QSGW run on KYHfTiO6 in F-43m, at 8 GPa finished: calculated E_gap = 4.97 eV
DFT (LDA) run on cooperite (PtS), -1.5% biaxial strain in the (001) plane finished: calculated E_gap = 0.28 eV [experiment: PtS (tetragonal, B17, P42/mmc): band gap = 0.64 eV (polycrystal, thermal gap, p-type)]
DFT (LDA) run on BaBiF6 in C2/m finished: calculated E_gap = 0.00 eV
GW (G0W0@r2SCAN) run on BaLa2O4 in Cmcm, +1.5% uniaxial strain along [100], other dimensions held finished: calculated E_gap = 3.95 eV
DFT (PBEsol) run on Mn2Ir2Co2GaSi in P-4m2 finished: calculated E_gap = 0.00 eV
hybrid DFT (HSE06) run on Cd2GeSe4 in P1 finished: calculated E_gap = 1.17 eV
DFT (PBEsol) run on Hf4Al3 in P6/mmm, +4.5% biaxial strain in the (0001) plane, other dimensions held finished: calculated E_gap = 0.00 eV
hybrid DFT (HSE06) run on CsPbBr3 in Cmcm, +2% uniaxial strain along [100], other dimensions held finished: calculated E_gap = 3.60 eV
r2SCAN+rVV10 run on PbAs in C2/m finished: calculated E_gap = 0.00 eV
DD-RSH-CAM run on YLuC3N6 in R3 finished: calculated E_gap = 6.16 eV
DFT (r2SCAN) run on SrCaBi6 in Cmmm, Cmmm order finished: calculated E_gap = 0.00 eV
hybrid DFT (HSE06) run on Gd3SnO in Pm-3m finished: calculated E_gap = 0.00 eV